DFT results

diamond cubic Si [Fd-3m], Bi on Si's site next to Zn on Si's site, charge 0, spin 1/2, about Cs symmetry, nucleus: Si with 4 Si at 2.35 to 2.36 Å, 3.76 Å from the atom with the most spin by HSE06 (remark: probably depends on the cell's size; the isotropic part lacks core polarization) -> isotropic hyperfine constant a(²⁹Si) -11.7 MHz, silicon-29 dipolar hyperfine coupling constant (A∥ − A_iso)/2 -4.95 MHz
alpha-OSn [P4/nmm], O monovacancy (V_O), net spin 0 μB at charge +2 and 1 μB at charge +1 by HISS + one-dimensional multiphonon theory with HSE06 coupling (remark: one charge is never the lowest (negative U); from an extrapolated curve; near or past the s-wave limit, so it only shows fast capture; such values missed their lab check badly, and real capture can be far faster) -> σ_n (direct multiphonon, 300 K, q = +2) 5.1e-13 cm²
(110) surface of GaP, otherwise clean, reaction Ga(CH3)2* → GaCH3* + CH3* (decomposition of an adsorbed fragment; the group's CH3 moves to a surface Ga atom that is bonded to its site, and its Ga atom bonds to a surface Ga atom that is bonded to its site) at two bonded surface atoms (Ga-CH3 and P-Ga(CH3)2), 1.25 nm² cell by transition-state theory on RPBE//r²SCAN+rVV10 (remark: r2SCAN+rVV10 missed its lab check on barriers) -> log₁₀ k at 400 °C (barrier crossing, k in s⁻¹) 8.7, log₁₀ k at 550 °C (barrier crossing, k in s⁻¹) 9.3, log₁₀ k at 700 °C (barrier crossing, k in s⁻¹) 9.8
B-Ta2O5 [C2/c], interstitial N, in the growth that favours it most, with chemical potentials relative to the elements of -1.03 eV for N by r²SCAN with HSE06 band edges (remark: a lower state may be missing; not checked against measurements) -> ΔE_f(q = +4) with the Fermi energy at the VBM -2.25 eV
AlAs (F-43m) with Mg on 3.12% of the Al sites (6.8×10²⁰ cm⁻³), periodic array of neutral dopants, at the undoped r2SCAN lattice, no spin-orbit coupling by LAK on r²SCAN geometries (remark: not checked against measurements) -> band velocity at the Fermi surface normalized to the undoped band's (corrected for the dopant array's band folding) 0.95, unfolded spectral weight at the Fermi wave vector k_F 83 %, contribution of magnesium orbitals to the band on the Fermi surface (FS) 1.2 %, projection of the pristine host band onto the atom the dopant replaces, at the Fermi surface 0.6 %
amorphous gallium zinc oxide with an atomic Ga:Zn ratio of 1:2, O atom (bonded to 1 Ga and 2 Zn at 1.82 to 2.10 Å), defect-free, quenched sample 3 by r2SCAN (remark: such values missed their lab check; a learned potential made the glass) -> ¹⁷O quadrupole coupling C_Q (eQV_zz/h) -4.83 MHz, electric field gradient asymmetry parameter 0.85
baddeleyite (O2Zr), Au substitutional on Zr (Au_Zr), net spin 0 μB at charge -1 and 1 μB at charge -2 by r2SCAN (remark: such energies were too low in their lab check) -> photon energy of vertical emission on electron capture at charge -1, if radiative 0.35 eV, vertical photoionization energy for electron emission from charge state -2 2.66 eV
β-Si3N4(0001) with 6.0 NH2 and 6.0 NH per nm², band of the N-H stretch of weakly hydrogen-bonded NH bonded to two Si (2 modes per cell) at the reacting site before the step Ru(chd)(CO)3 → Ru(chd)(CO)2* + CO (chd = 1,3-cyclohexadiene), 1.5 nm² cell by r²SCAN+rVV10 (remark: not checked against measurements) -> out-of-plane IR intensity per cell 22 km/mol
near-interface V_Si decorated with H at the Si3N4–Si(001) interface, 3.8 Å into the Si from interface 1 by HSE06 (remark: one site in one model; this method missed its lab check) -> isotropic part of the 29Si hyperfine tensor at the atom with the largest spin, charge state -2 -412.5 MHz
aqueous H2O2 with F⁻ oxidizing the Ge-Ge bond of the germanium model cluster GeH(GeH3)(OH)-GeH3, 3 further explicit waters, etchant at 1 mol/L, its parts already together, one-step oxidation by r²SCAN-D4/SMD//B3LYP-D4 (remark: this method missed its lab check; ωB97M-V's barriers for Ge and SiGe are far above those from measured etch rates) -> largest free energy barrier at 25 °C measured from the reactants or any preceding minimum 94.2 kJ mol⁻¹, lg(k/s⁻¹) per bond from Eyring theory at 25 °C and c(preassociated etchant) = 1 mol/L -3.7
reaction Cu(hfac)(cod)* → Cu(hfac)* + cod* on Al-terminated θ-CuAl2(001) precovered with 1.6 CH3CH(CH2)CH3 per nm², 1.83 nm² cell, cod: 1,5-cyclooctadiene, hfac: hexafluoroacetylacetonate by harmonic transition-state theory on optB88-vdW//rev-vdW-DF2 (remark: the same calculation in rev-vdW-DF2 missed its lab check on clean surfaces' barriers; the layer has a lower arrangement that the search missed; the saddle has no imaginary mode on a rigid slab; the surface itself rearranges; the layer rearranges into a lower form than its reference; may be too fast, as any rise to the separated fragments isn't counted; further bonds break past the saddle) -> log₁₀ of the reaction probability per gas-surface collision at 300 °C, without blocking by the layer 0.0
asymmetric 52.2° grain boundary (5 -11 3)/(-5 -9 7) (Σ31) in fcc Al by r2SCAN -> V_xs/A 0.35 angstrom
HfF4 + Ga(CH3)3 → Hf(CH3)F3 + Ga(CH3)2F (gas-phase ligand exchange) by r²SCAN-D4//ωB97X-D3(BJ) (remark: not checked against measurements) -> heat of reaction ΔH at 298 K 81.7 kJ mol⁻¹
amorphous In-Ga oxide (In:Ga = 2:1), In atom (neighbours O at 2.13, 2.13, 2.16, 2.16, 2.29 and 2.43 Å; nearest metal Ga at 3.02 Å; 3.85 Å from the defect) at an O vacancy (charge +1; the missing O was bonded to 2 In and 1 Ga; nearest metals In at 2.0 Å, Ga at 2.0 Å, In at 2.0 Å, In at 3.5 Å and In at 3.9 Å) by r2SCAN (remark: not checked against measurements; a learned potential made the glass; the structure isn't a minimum in HSE06; it may ionize in a larger cell; this method's Ga and In couplings were 30 to 70% too small in two measured radicals; the isotropic part lacks core polarization; this form is never the stable one in HSE06) -> isotropic hyperfine parameter a for In-115 125 MHz, ¹¹⁵In hyperfine interaction along the principal axis of weakest coupling 124 MHz, intermediate-magnitude principal value of the ¹¹⁵In hyperfine tensor 125 MHz, largest-magnitude principal value of the ¹¹⁵In hyperfine tensor 126 MHz
zircon (O4SiZr), vacancy-N pair (V_O–N_O), charge 0, spin 1/2, about Cs symmetry, nucleus: Zr with 7 O at 2.06 to 2.24 Å, 3.76 Å from the atom with the most spin by DD-PBE0 on HSE06 geometries (remark: this charge is never the stable one; the isotropic part lacks core polarization) -> anisotropic component (A∥ − A_iso)/2 of the ⁹¹Zr hyperfine tensor -6.52 MHz
Cu(Me-amd) adsorbed on Al/Cu-terminated η2-CuAl(001) (axes b < c < a), Me-amd: N,N'-dimethylacetamidinate by rev-vdW-DF2 -> adsorption zero-point energy difference, adsorbed minus free state 0.1 eV, sum of net atomic Bader charges over the adsorbate -1.23 e, work function change upon adsorption at one adsorbate per 1.23 nm² -0.95 eV, highest harmonic wavenumber of the adsorbate 3058 1/cm